Calculations on a random alloy of Mn0.722Pd0.278NiAs (P-62m) with DFT (r2SCAN) yield a mean sizes of spin moments in atomic spheres (Mn) of 3.74 μB and a mean sizes of spin moments in atomic spheres (Ni) of 0.10 μB. Calculations on a chemically disordered alloy of AlxMn1−xB2 (x = 0.5) (P6/mmm, no. 191) with DFT (r2SCAN) yield a mean sizes of spin moments in atomic spheres (Mn) of 3.21 μB.